| Crystal | Space group | Method | Result |
|---|---|---|---|
| Ni3LuSi2 | P6/mmm | GGA-PBE | cell volume per atom 13.7 Å³ per atom |
| Li3K4As7Te7O42 | P312 | r2SCAN+rVV10 | bulk modulus B 77 GPa |
| Ir3Cr3SiP2 | Amm2 | GGA-PBE | cell volume per atom 13.8 Å³ per atom |
| Cu5Na4O10 | C2/m | r²SCAN | formation energy from the elements -1.01 eV/atom |
| NaKSe | Pnma | HSE | calculated min. direct gap 2.99 eV; ρ_calc 2.76 g/cm^3; energy relative to competing phases -20 meV atom⁻¹ |
| Ga2CuSe3Br | Cm | HSE | calculated min. direct gap 1.67 eV |
| ZrU2Se3S3 | P-62m | r²SCAN | formation energy from the elements -1.65 eV/atom |
| Bi2SeS2 | P-3m1 | r²SCAN | clamped-ion permittivity ε∞ computed with the r2SCAN functional 11.33 |
| MnBa2As2 | Ibam | GGA-PBE | formation energy from the elements -0.89 eV/atom |
| BiPb2O2I3 | P4mm | HSE | calculated band gap 0.99 eV |
| EuCsI2Br | P4/mbm | r2SCAN+rVV10 | ρ_calc 4.45 g/cm^3; energy relative to competing phases 49 meV atom⁻¹; cohesive energy Ec 3.46 eV/atom |
| EuCaSi4 | P-3m1 | r²SCAN | formation energy from the elements -0.46 eV/atom |